fluorine substituting for oxygen in amorphous indium gallium zinc oxide (In:Ga:Zn = 1:1:2), charge +1, as a fluoride ion, with F bonded to Ga at 1.88 Å, Ga at 2.11 Å, Zn at 2.25 Å by DFT-r2SCAN (remark: a learned potential made the glass) => highest harmonic wavenumber of the defect's atoms, with the host held 432 cm-1, Bader charge of that F -0.78 e
one Mg atom on free-standing pristine hexagonal bilayer SiO2, where it lands by r2SCAN+rVV10 => Bader charge of Mg 0.06 e, Hirshfeld moment of Mg 0.00 μB, net spin moment 0 μB, shortest Mg-O distance 4.03 Å, shortest Mg-Si distance 4.72 Å
pristine Mo(110), reaction MoCl5 → MoCl4* + Cl* at a full inhibitor layer of phenol (bound by phenol → C6H5O* + ½ H2; 2.6 per nm²), lateral cell area 1.54 nm², under 10 Pa of gas by transition-state theory on r2SCAN+rVV10 (remark: not checked against measurements; each molecule is taken to wait as the bound ion; the adsorbed precursor is ionized, so this holds only at about one per cell; with estimated vibrations) => Arrhenius activation energy of the reaction from the adsorbed state (400 °C) 0.54 eV, log10 of the prefactor of the reaction from the adsorbed state in s⁻¹ (400 °C) 12.0, log10 of the rate constant of the reaction from the adsorbed state in s⁻¹ (400 °C) 8.0, log10 of the forward rate per site in s⁻¹, ignoring the reverse reaction (400 °C) 4.1
Si-N bond breaking in silicon nitride (modeled by the cluster Si(NH2)3-N(SiH3)2) by H2O with assistance from 1,2-ethanediamine in aqueous solution, extra explicit waters: 3, etchant: 1 M, mechanism: associative by r2SCAN-D4/SMD//B3LYP-D4 (remark: this method missed its lab check) => Gibbs energy of the reactant complex relative to the separated reactants (25 °C) 14.5 kJ/mol, Gibbs energy of the first transition state relative to the separated reactants (Si-O forms and H transfer, 25 °C) 51.5 kJ/mol, Gibbs energy of the first intermediate relative to the separated reactants (adduct, 25 °C) 46.9 kJ/mol, Gibbs energy of the second transition state relative to the separated reactants (H transfer, 25 °C) 50.4 kJ/mol, Gibbs energy of the second intermediate relative to the separated reactants (adduct, 25 °C) 0.2 kJ/mol, Gibbs energy of the third transition state relative to the separated reactants (Si-N breaks, 25 °C) 59.3 kJ/mol
5-coordinated surface site of ScF3 (100), reaction Sc* + TMEDA(g) → Sc(TMEDA)* (TMEDA = tetramethylethylenediamine) at a top Sc atom (originally bonded to 5 F), cell area 1.62 nm² by HSE06-D3(BJ)//r2SCAN+rVV10 (remark: not checked against measurements) => reaction energy of the ligand's uptake -2.06 eV
amorphous Ga-Zn mixed oxide with a molar Ga-to-Zn ratio of 1:1, Zn atom (bonded to 4 O; 2.57 Å from the defect) at interstitial H (charge +1; as a hydroxyl; nearest metals Ga at 2.4 Å, Ga at 2.6 Å, Zn at 2.6 Å, Zn at 2.6 Å and Zn at 2.6 Å) by DFT-r2SCAN (remark: such values missed their lab check; a learned potential made the glass; includes a lasting rearrangement of the glass) => quadrupole coupling C_Q of ⁶⁷Zn 30.0 MHz, field-gradient asymmetry η 0.18
bare wurtzite ZnO(10-10) surface, adsorbed product of the step Hf(NMe2)3* → Hf(NMe2)2* + NMe2* (earlier: Hf(NMe2)4 dissociates at its bond to NMe2), surface coverage 0.75 nm⁻² by r2SCAN on r2SCAN+rVV10 geometries (remark: the product may have lower forms) => shift of the vacuum level by the adsorbate (relative to the adsorbate-free surface) -1.09 eV
Cu in Fm-3m, #225, substitutional-interstitial Mn-H pair (Mn on the Cu site), 108-site cell, d_pair = 1.80 Å, 3 host neighbors in common, CN(H–Cu) = 3 by PBEsol on rescaled r2SCAN geometries (remark: not checked against measurements) => binding energy (positive if they attract) -0.179 eV
(2,4-dimethylpentadienyl)(ethylcyclopentadienyl)ruthenium adsorbed on β-Si3N4(0001) with 6.0 F and 6.0 NH per nm², coverage 0.67 per nm², intact by r2SCAN+rVV10 => shortest nonbonded distance from adsorbate H to surface F 2.30 Å, largest change in Ru-C bond length on adsorption 0.056 Å, largest change in C-C bond length on adsorption -0.013 Å
a free-standing (-111) film of 8 cation layers cut from monoclinic (P21/c) HfO2, with 4 H2O taken up on each face per 44 Å² cell by r2SCAN+rVV10 (remark: this method missed its lab check) => surface energy (mean of both faces, relative to the crystal and free H2O at 0 K) -0.40 J/m2, energy change from the bare film (per H2O taken up, negative if favorable) -1.293 eV
gas-phase oxidative addition of H2O to Mo(CO)5 to form MoH(OH)(CO)5 by ωB97M-V//ωB97X-D3(BJ) => Eckart tunneling factor at the highest transition state (100 °C) 2.4, Eckart tunneling factor at the highest transition state (200 °C) 1.7, Eckart tunneling factor at the highest transition state (300 °C) 1.4, Eckart tunneling factor at the highest transition state (400 °C) 1.3
an isolated pair of neutral Mg and Ru atoms, lowest electronic state found, relative to the separate atoms by scalar-relativistic ωB97M-V (remark: not checked against measurements) => interaction energy (0.2 Å apart) 9739.3 eV, interaction energy (0.25 Å apart) 5977.9 eV, interaction energy (0.3 Å apart) 3900.5 eV, interaction energy (0.35 Å apart) 2690.9 eV, interaction energy (0.4 Å apart) 1936.0 eV, interaction energy (0.45 Å apart) 1409.4 eV
single gas-phase pair of neutral Xe and La atoms, pair energy minus the sum of the isolated-atom energies, lowest state found by scalar-relativistic r2SCAN (remark: not checked against measurements; r2SCAN's free La atom has a configuration that isn't the lowest in CCSD(T)) => interaction energy (2 Å apart) 12.72 eV, interaction energy (2.2 Å apart) 6.631 eV, interaction energy (2.4 Å apart) 3.344 eV, interaction energy (2.6 Å apart) 1.615 eV, interaction energy (2.8 Å apart) 0.744 eV, interaction energy (3 Å apart) 0.321 eV
P42/nmc tetragonal modification of Hf0.5Zr0.5O2, in-plane cell vectors of the polar phase's (111) plane scaled by -1% biaxial strain, own orientation of lowest energy, one special quasi-random Hf16Zr16O64 cell by DFT (LDA) (remark: the same calculation in r2SCAN+rVV10 missed its lab check) => energy relative to the polar Pca21 film 35.0 meV per formula unit
the gas-phase reaction SiH3(OtBu) → SiH3(OH) + Me2C=CH2 by transition-state theory on PBE0-D3(BJ) (remark: not checked against measurements) => log10 of the high-pressure rate constant in s⁻¹ (200 °C) -11.1, log10 of the high-pressure rate constant in s⁻¹ (300 °C) -6.8, log10 of the high-pressure rate constant in s⁻¹ (400 °C) -3.7
amorphous SiO2 bearing 4.1 OH groups per square nanometer, C atom (in C3H9Si; bonded to 3 H and Si; one of 3 alike) of the adsorbed product of the step O-H* + SiMe3Cl → O-SiMe3* + HCl, surface coverage 0.69 nm⁻² by r2SCAN ΔSCF on r2SCAN+rVV10 geometries (remark: its lab check passed, but had no case like this; one small patch, and a learned potential made the glass; the surface is metastable, as it has a lower form; the product may have lower forms) => core-level C 1s binding energy (from the vacuum level of the adsorbate-free surface, calibrated to one measured line) 289.76 eV